Simulation summary

At the ωB97M-V//ωB97X-D3(BJ) level, the unimolecular decomposition of the free SiF3(NH3) cation to F + SiF2(NH3)⁺ (remark: not checked against measurements) shows an energy of dissociation at 0 K of 6.81 eV.

According to ωB97M-V//ωB97X-D3(BJ), the gas-phase dissociation MgMe(NH2)⁻ → MgMe + NH2⁻ (remark: not checked against measurements; the ion is at best metastable) has an energy of dissociation at 0 K of 2.99 eV.

At the ωB97M-V//ωB97X-D3(BJ) level, the gas-phase dissociation BH2(iPr)⁺ → BH2 + iPr⁺ (remark: not checked against measurements) shows an energy of dissociation at 0 K of 1.96 eV.

At the ωB97M-V//ωB97X-D3(BJ) level, the gas-phase dissociation ZrCl4(OH2)⁺ → ZrCl4 + H2O⁺ (remark: not checked against measurements) shows an energy of dissociation at 0 K of 2.95 eV.

According to ωB97M-V//ωB97X-D3(BJ), the H⁻ + MoF3 dissociation channel of isolated MoHF3⁻ (remark: not checked against measurements) has an energy of dissociation at 0 K of 3.17 eV.

At the ωB97M-V//ωB97X-D3(BJ) level, the In(O2CH)⁺ + O2CH dissociation channel of isolated In(O2CH)2⁺ (remark: not checked against measurements) shows an energy of dissociation at 0 K of 3.88 eV.

According to ωB97M-V//ωB97X-D3(BJ), the gas-phase dissociation HfMeF⁺ → HfMe⁺ + F (remark: not checked against measurements; spin-contaminated) has an energy of dissociation at 0 K of 6.18 eV.

At the ωB97M-V//ωB97X-D3(BJ) level, the gas-phase dissociation Mo(allyl)⁻ → Mo⁻ + allyl (remark: not checked against measurements; a ground state's spin is unsure) shows an energy of dissociation at 0 K of 1.72 eV.

According to ωB97M-V//ωB97X-D3(BJ), loss of F⁺ from gas-phase SiF(NH2)3⁺ leaving neutral Si(NH2)3 (remark: not checked against measurements) has an energy of dissociation at 0 K of 15.48 eV.

At the ωB97M-V//ωB97X-D3(BJ) level, the gas-phase dissociation MoO2(acac)⁻ → MoO2 + acac⁻ (acac: acetylacetonato) (remark: not checked against measurements; a ground state's spin is unsure) shows an energy of dissociation at 0 K of 3.81 eV.

According to ωB97M-V//ωB97X-D3(BJ), the unimolecular decomposition FeCl2(CO)⁻ → CO + FeCl2⁻ in vacuum (remark: not checked against measurements) has an energy of dissociation at 0 K of 0.60 eV.

At the ωB97M-V//ωB97X-D3(BJ) level, the gas-phase dissociation Zr(NEtMe)2⁻ → Zr(NEtMe) + NEtMe⁻ (remark: not checked against measurements; a ground state's spin is unsure) shows an energy of dissociation at 0 K of 3.57 eV.

At the ωB97M-V//ωB97X-D3(BJ) level, the unimolecular decomposition of the free ZrOCl2 cation to Cl + ZrOCl⁺ (remark: not checked against measurements) shows an energy of dissociation at 0 K of 1.64 eV.

According to ωB97M-V//ωB97X-D3(BJ), the gas-phase dissociation GaCl2(Me-amd)⁺ → GaCl(Me-amd) + Cl⁺ (Me-amd: N,N'-dimethylacetamidinato) (remark: not checked against measurements) has an energy of dissociation at 0 K of 9.28 eV.

At the ωB97M-V//ωB97X-D3(BJ) level, the gas-phase dissociation Te(NH2)2⁻ → Te(NH2) + NH2⁻ (remark: not checked against measurements) shows an energy of dissociation at 0 K of 1.78 eV.

According to ωB97M-V//ωB97X-D3(BJ), the gas-phase dissociation Rh(thd)(CO)2⁻ → Rh(thd)(CO)⁻ + CO (thd: 2,2,6,6-tetramethyl-3,5-heptanedionato) (remark: not checked against measurements) has an energy of dissociation at 0 K of 1.11 eV.

At the ωB97M-V//ωB97X-D3(BJ) level, the Br⁻ + GeCl2 dissociation channel of isolated GeCl2Br⁻ (remark: not checked against measurements) shows an energy of dissociation at 0 K of 1.90 eV.

According to ωB97M-V//ωB97X-D3(BJ), the gas-phase dissociation cod⁺ → C8H11 (SMILES [CH]1/C=C\CC/C=C\C1) + H⁺ (parent molecule: 1,5-cyclooctadiene) (remark: not checked against measurements) has an energy of dissociation at 0 K of 8.53 eV.

At the ωB97M-V//ωB97X-D3(BJ) level, the gas-phase dissociation Fe(CO)2(NO)2⁺ → Fe(CO)(NO)2⁺ + CO (remark: not checked against measurements; spin-contaminated) shows an energy of dissociation at 0 K of 0.99 eV.

According to ωB97M-V//ωB97X-D3(BJ), the gas-phase fragmentation of HfF⁺ to F⁺ and neutral Hf (remark: not checked against measurements; spin-contaminated; an atom's spin-orbit lowering may be too small) has an energy of dissociation at 0 K of 17.15 eV.

At the ωB97M-V//ωB97X-D3(BJ) level, the gas-phase dissociation C3F3⁻ → CFCCF + F⁻ (parent molecule: trifluoropropargyl radical) (remark: not checked against measurements; a ground state's spin is unsure) shows an energy of dissociation at 0 K of 3.44 eV.

At the ωB97M-V//ωB97X-D3(BJ) level, the gas-phase dissociation Ni(allyl)⁺ → Ni⁺ + allyl (remark: not checked against measurements; unsure, as CCSD(T) disagrees) shows an energy of dissociation at 0 K of 2.78 eV.

At the ωB97M-V//ωB97X-D3(BJ) level, the gas-phase dissociation HfCl4(C2H4)⁺ (in loosely held pieces) → HfCl3(C2H4) + Cl⁺ (remark: not checked against measurements; DFT may falsely share the charge between the ion's pieces) shows an energy of dissociation at 0 K of 7.38 eV.

According to ωB97M-V//ωB97X-D3(BJ), the unimolecular decomposition of the free SnH2Br2 cation to H + SnHBr2⁺ (remark: not checked against measurements) has an energy of dissociation at 0 K of 1.02 eV.

At the ωB97M-V//ωB97X-D3(BJ) level, the gas-phase dissociation CF3CF=CHF⁻ → CF3CCHF + F⁻ (parent molecule: (Z)-1,2,3,3,3-pentafluoropropene) (remark: not checked against measurements; the ion is twisted about the double bond; the ion is at best metastable) shows an energy of dissociation at 0 K of 1.89 eV.

At the ωB97M-V//ωB97X-D3(BJ) level, the gas-phase dissociation MoF3(NH2)⁻ → MoF3 + NH2⁻ (remark: not checked against measurements) shows an energy of dissociation at 0 K of 3.80 eV.

According to ωB97M-V//ωB97X-D3(BJ), the gas-phase dissociation Zn(allyl)⁺ → Zn + allyl⁺ (remark: not checked against measurements) has an energy of dissociation at 0 K of 1.03 eV.

According to ωB97M-V//ωB97X-D3(BJ), the breakup of free FeF2(CO)4⁺ into the CO⁺ fragment ion and its neutral partner FeF2(CO)3 (remark: not checked against measurements; a ground state's spin is unsure) has an energy of dissociation at 0 K of 5.70 eV.

At the ωB97M-V//ωB97X-D3(BJ) level, the gas-phase dissociation FeMe2⁻ → FeMe + CH3⁻ (remark: not checked against measurements) shows an energy of dissociation at 0 K of 3.44 eV.

At the ωB97M-V//ωB97X-D3(BJ) level, the gas-phase dissociation Rh(CO)(N2)⁺ → Rh(N2) + CO⁺ (remark: not checked against measurements) shows an energy of dissociation at 0 K of 8.60 eV.

At the ωB97M-V//ωB97X-D3(BJ) level, the O⁻ + SiI dissociation channel of isolated SiOI⁻ (remark: not checked against measurements) shows an energy of dissociation at 0 K of 7.57 eV.

According to ωB97M-V//ωB97X-D3(BJ), the breakup of free W(CO)(NH3)⁺ into the NH3⁺ fragment ion and its neutral partner W(CO) (remark: not checked against measurements; a ground state's spin is unsure) has an energy of dissociation at 0 K of 5.92 eV.